Calculated properties

OFR2 run on orthorhombic In3P2As in C222 (remark: doubtful: it includes the strain energy of another functional's geometry) finished: ΔEf = -0.3 eV/atom
r²SCAN run on ZrSi2O6 in P-31m finished: ΔEf = -3.2 eV/atom
GGA-PBEsol run on tetragonal AuInAg2 in P4mm finished: ΔEf = -0.1 eV/atom
r²SCAN run on tetragonal TlHCl in I4/mmm finished: ΔEf = -0.8 eV/atom
RPA@r²SCAN run on orthorhombic Li2O (lithia) in Pnma (remark: doubtful: it includes the strain energy of another functional's geometry) finished: ΔEf = -2.0 eV/atom; vs experiment: Li2O (cubic, Fm-3m): formation enthalpy = -597.9 kJ/mol (298.15 K)
MS-B86bl run on trigonal ZrPd2P2 in P-3m1 finished: ΔEf = -0.8 eV/atom
r²SCAN run on tetragonal Mg2Hf2Pd in I4/mmm finished: ΔEf = -0.1 eV/atom
r²SCAN run on monoclinic ordered PtSi0.25Ge0.75 in Pm finished: ΔEf = -0.5 eV/atom
LDA run on pyrite-type magnesium ditelluride finished: ΔEf = -0.6 eV/atom
PET-OMat-S (machine-learned potential) run on monoclinic PbMgCd2Zn2Se6 in Cm finished: ΔEf = -0.7 eV/atom
BEEF-vdW run on LiSe8 in C2/m finished: ΔEf = -0.1 eV/atom
GGA-PBEsol run on monoclinic Zr2NbC2 in C2/c finished: ΔEf = -0.8 eV/atom
optB88-vdW run on tetragonal IrNiCuAl3 in P4mm finished: ΔEf = -0.6 eV/atom
SCAN run on SrMgAl4 in P6/mmm finished: ΔEf = -0.2 eV/atom
r²SCAN run on tetragonal ZrGaGe2 in I4/mmm finished: ΔEf = -0.3 eV/atom
AM05 run on rhombohedral ordered Cd0.75Hg0.25Te in R3m (remark: doubtful: it includes the strain energy of another functional's geometry) finished: ΔEf = -0.4 eV/atom
GGA-PBEsol run on hexagonal ZrPtGe in P63mc finished: ΔEf = -1.0 eV/atom
HSE06 run on SrAgSi in P63/mmc finished: ΔEf = -0.3 eV/atom
PET-OMat-S (machine-learned potential) run on tetragonal HfPd6Zn in P4/mmm finished: ΔEf = -0.6 eV/atom
GGA-PBEsol run on cubic Ba2InBiO6 in Fm-3m finished: ΔEf = -2.0 eV/atom
GGA-PBEsol run on orthorhombic SrAgZn in Imm2 finished: ΔEf = -0.3 eV/atom
PET-OMat-S (machine-learned potential) run on tetragonal La3Ag in P4/mmm finished: ΔEf = -0.1 eV/atom
WC run on tetragonal IrAlCu6 in P4/mmm (remark: doubtful: it includes the strain energy of another functional's geometry) finished: ΔEf = 0.0 eV/atom
r²SCAN+SOC run on hexagonal YHfN in P-6m2 finished: ΔEf = -1.2 eV/atom